Simulation summary

formula, symmetry, case, method, remark, result
reaction Ti(C6H6)2* → Ti(cyclo[CCHCHCHCHCH])(C6H6)* + H* on Si-terminated C54-TiSi2(111) precovered with 13.2 H per nm², -, 1.82 nm² surface supercell, harmonic transition-state theory on RPBE//rev-vdW-DF2, "the surface itself rearranges; the layer rearranges into a lower form than its reference; the layer has a lower arrangement that the search missed; counts from the reactant's rearranged layer; the search may have missed a lower arrangement of the layer; may include a further rebuilding of the surface; may be too fast, as any rise to the separated fragments isn't counted; the reactant is unbound in this method, so this means little", log10 of the forward rate constant in s⁻¹ at 200 °C -0.2; log10 of the forward rate constant in s⁻¹ at 300 °C 2.0; log10 of the forward rate constant in s⁻¹ at 400 °C 3.5
the gas-phase dissociative ionization e⁻ + Mo(NtBu)2(NMe2)2 → Mo(NtBu)2(NMe2) + NMe2⁺ (rearranged) + 2 e⁻, -, -, B2GP-PLYP-D3(BJ)//ωB97X-D3(BJ), not checked against measurements, thermodynamic threshold energy at 0 K 9.18 eV
amorphous In-Ga mixed oxide with a molar In-to-Ga ratio of 3:1, -, "O atom (bonded to 3 In and 1 Ga; 2.86 Å from the defect) at an O vacancy holding one H (charge +1; as H on metal; the missing O was bonded to 4 In; nearest metals In at 2.2 Å, In at 2.4 Å, In at 2.6 Å, In at 2.7 Å and Ga at 2.9 Å)", r²SCAN, such values missed their lab check; a learned potential made the glass, ¹⁷O quadrupolar coupling constant C_Q 3.49 MHz; EFG asymmetry parameter η 0.45
pristine aluminum (111) substrate, -, "N atom (in N2, which has no bond to the surface; bonded to N; one of 2 alike) of reacted N2O (split into N2 (with no bond to the surface) and O (on Al)), adsorbed at an areal density of 0.91/nm²", r2SCAN ΔSCF on r2SCAN+rVV10 geometries, "not checked against measurements; other products may be lower; a charge-transfer final state, so the main line may lie higher", "N 1s XPS BE shift (ref. N bonded to N in N2O gas, adsorbate-free surface WF added) -3.82 eV; N 1s binding-energy shift due to final-state effects (relative to N bonded to N in N2O gas, with the adsorbate-free surface's work function added) -4.09 eV"
P-site-doped AlP (F-43m) with 7.6×10²⁰ C atoms per cm³ (3.12% of that sublattice), -, "neutral dopants in a periodic supercell, undoped r2SCAN lattice parameters", r²SCAN, the same calculation in HSE06 missed its lab check, spin-orbit-induced change in the Drude effective mass of the dopant-free host with the same number of holes in rigid bands 5 %
"surface reaction CHCHCHCHC_ads → CCHCHCHC_ads + H_ads on RuAl(110), Al/Ru termination", -, -, harmonic transition-state theory on RPBE//rev-vdW-DF2, -, "log10(k_rev/s⁻¹) at 300 °C, per site at unit coverages 7.3"
α-quartz silicon dioxide, -, "oxygen vacancy complexed with substitutional sulfur on the oxygen site (VO–SO), charge +1, spin 1/2, about C1 symmetry, nucleus: O with 2 Si at 1.61 Å, 4.64 Å from the atom with the most spin", HSE06, this charge is never the stable one, smallest-magnitude principal value of the ¹⁷O hyperfine tensor -11.9 MHz; intermediate-magnitude principal value of the ¹⁷O hyperfine tensor -12.0 MHz; ¹⁷O HFC principal value Aii (greatest in magnitude) -15.8 MHz; core contribution to the ¹⁷O Fermi contact term 0.75 MHz
cubic Y2O3, Ia-3, "Mn on Y's site, on the Y site with 6 O neighbours at a mean 2.28 Å, net spin 4 μB at charge +2 and 3 μB at charge +1", DD-r2SCAN, the same atoms are lower as another defect; the host also self-traps holes; such values missed their lab check, vertical optical transition energy for hole ionization at q = +2 2.37 eV
NiSi2 (nickel disilicide), Fm-3m, "bound N–vacancy pair, with the vacancy on the Ni site,, N coordinated by 3 Si, vacancy formation energy included, N from NH3 releasing H2, removed Ni referenced to elemental Ni", PBEsol on rescaled r2SCAN geometries, not checked against measurements, solution energy without ZPE correction 3.84 eV; dissolution energy with r2SCAN zero-point correction 3.44 eV
non-crystalline In–Ga–Zn oxide with [In]:[Ga]:[Zn] = 5:1:3, -, "O atom (bonded to 2 In and 2 Zn at 2.00 to 2.20 Å), melt-quench model no. 6, without defects", LAK on r2SCAN geometries, such values missed their lab check; a learned potential made the glass, ¹⁷O quadrupolar coupling constant C_Q 2.07 MHz
germanium-I, -, "substitutional mercury (HgGe), at the measured lattice, charge -1, spin 1/2, about Cs symmetry, nucleus: Ge with 4 Ge at 2.45 Å, 3.94 Å from the atom with the most spin, mean of 2 alike", HSE06, probably depends on the cell's size; sensitive to the k-mesh, spin density integrated over the atom's Voronoi cell 0.033 electrons; s-orbital spin population in the atom's PAW sphere 0.002 electrons; Np↑ − Np↓ in the atom's PAW sphere 0.019 electrons; integrated d spin density inside the atomic PAW sphere 0.001 electrons
complex of GaH2F with BH2F formed when GaHF2 and BH3 exchange ligands in the gas phase, -, singlet state, ωB97X-D3(BJ), -, molar entropy at 298 K and 1 bar referenced to the isolated reactants -155.5 J/(mol K); length of the additional F-B bond between the two reactants 1.53 Å; F-B Mayer bond order (extra bond between the reactants) 0.65; q_Hirshfeld (first reactant fragment) 0.15 e
Mo substituting for Co at the coincidence interface of Si-terminated CoSi2(111) with N-terminated WC-type TaN(0001), -, "one solute atom per 0.86 nm², matched at 7:12 surface cells, rotated by 10.9°, TaN strained by -2.2% and -2.2%", PBEsol, "not checked against measurements; an idealized interface, with no sites tried inside the TaN; a lower structure may exist; the clean interface may be only metastable", "segregation energy from its most stable form, off the lattice sites beside an empty Co site, in bulk CoSi2 (negative if bound) (most stable site) -2.07 eV"
reaction Ni(dmap)2* → Ni(CH3N(CH3)CHCH(CH3)O)(dmap)* + H* on Ni/Si-terminated NiSi(111) precovered with 2.6 N(CH3)2 per nm², -, "1.54 nm² cell, dmap: 1-dimethylamino-2-propoxide", optB88-vdW//rev-vdW-DF2, "the same calculation in rev-vdW-DF2 missed its lab check on clean surfaces' barriers; the layer rearranges into a higher form than its reference, and a lower one may exist; the clean surface was searched harder than the layer", ΔETS relative to the clean surface (gas-phase reference for both) 1.83 eV
α-AlF3(01-12) at its fivefold site, -, "ligand transfer F* + HCl → Cl* + HF, which hands Cl to a top Al atom (originally bonded to 5 F), 1.92 nm² cell", rev-vdW-DF2//r2SCAN+rVV10, not checked against measurements; the ligand ends on another atom, reaction energy at infinite separation of both reactants and products 0.34 eV
reaction CH3OH* → CH3* + OH* on Mo(110) precovered with 1.1 PhMe per nm², -, 1.75 nm² surface supercell, rev-vdW-DF2, not checked against measurements, energy of reaction with all species adsorbed separately -1.97 eV